r2SCAN+rVV10 run on Si(100)-(2×1):H with one H bonded to each Si of every dimer, gain peak (mostly the antisymmetric C-H stretch of CH3 bonded to N; the higher in wavenumber of 2 such) in the infrared difference spectrum (after less before, reacting groups only, field normal to the surface, 20 cm-1 line width) of the step Si-H* + HfCp(NMe2)3 → Si-Hf(C5H5)(NMe2)2* + HNMe2, 1.2 nm² surface cell (remark: the product may have lower forms) finished: harmonic vibrational frequency = 3081 cm-1
DFT (r2SCAN) run on α-quartz SiO2 (P3221), B on Si's site next to S on O's site, charge 0, C1 symmetry, local vibrational mode: the highest of 4, mainly a stretch of O-B (remark: its lab check passed, but had no case like this) finished: harmonic frequency = 1327 cm-1, harmonic wavenumber ν̃ after ¹¹B → ¹⁰B isotope substitution of the defect boron atom = 1358 cm-1, harmonic frequency ω with an O atom 1.37 Å away from the defect's B labeled as ¹⁸O instead of ¹⁶O = 1305 cm-1